Calculated properties

* Ba2CdPoO6 (Fm-3m), phosphorus substituting for polonium (PPo), 1 out of 4: DFT-LDA (remark: doubtful: the moment doesn't fit the electron count, so bands are partly filled on this k-mesh) M_tot per cell 1.185 Bohr magnetons, largest atomic spin magnetic moment 0.192 Bohr magnetons
* B-niobium pentoxide, lutetium substituting for niobium (LuNb), 1 out of 8: r2SCAN meta-GGA M_tot per cell 2 Bohr magnetons, largest atomic spin magnetic moment 0.725 Bohr magnetons
* Cd5ZnS6 (P31m), N substituting for S (site 1 of 3), 1 in 18: HSE06 hybrid DFT (remark: doubtful) M_tot per cell 0.999 Bohr magnetons, largest atomic spin magnetic moment 0.336 Bohr magnetons
* rhombohedral perovskite lanthanum gallate, tungsten substituting for lanthanum (WLa), 1 out of 6: DFT (PBEsol) M_tot per cell 3 Bohr magnetons, largest atomic spin magnetic moment 1.571 Bohr magnetons
* SbTeCl, neutral missing antimony atom (VSb) in a sheet, 36 atoms per supercell: r2SCAN meta-GGA M_tot per cell 1 Bohr magnetons, largest atomic spin magnetic moment 0.197 Bohr magnetons
* YAlGeO5 (Pbam), Sb substituting for Ge, 1 in 4: TM M_tot per cell 1 Bohr magnetons, largest atomic spin magnetic moment 0.240 Bohr magnetons
* thoreaulite (Ta2SnO6), niobium substituting for tin (NbSn), 1 out of 4: DFT (PBEsol) M_tot per cell 3 Bohr magnetons, largest atomic spin magnetic moment 0.879 Bohr magnetons
* α2-trititanium aluminide, copper substituting for aluminum (CuAl), 1 out of 12: AM05 (remark: doubtful: the moment doesn't fit the electron count, so bands are partly filled on this k-mesh) M_tot per cell 1.326 Bohr magnetons, largest atomic spin magnetic moment 0.067 Bohr magnetons
* Dion–Jacobson phase CsSr2Nb3O10, iridium substituting for niobium (IrNb) (6-fold site), 1 out of 6: PBEsol+SOC (remark: doubtful: the moment doesn't fit the electron count, so bands are partly filled on this k-mesh) M_tot per cell 1.746 Bohr magnetons, largest atomic spin magnetic moment 0.848 Bohr magnetons, maximum absolute local orbital moment 0.083 Bohr magnetons
* Na2PdO3 (C2/m), neutral interstitial lithium (Li_i), 36 atoms per supercell: N12 M_tot per cell 1 Bohr magnetons, largest atomic spin magnetic moment 0.484 Bohr magnetons
* CuSO3 (C2/m), nitrogen substituting for oxygen (NO) (2-fold site), 1 out of 18: r²SCAN+D3(BJ) M_tot per cell 1 Bohr magnetons, largest atomic spin magnetic moment 0.620 Bohr magnetons
* 2H-zinc selenide, silver substituting for zinc (AgZn), 1 out of 18: r²SCAN+rVV10 (remark: doubtful) M_tot per cell 0.267 Bohr magnetons, largest atomic spin magnetic moment 0.040 Bohr magnetons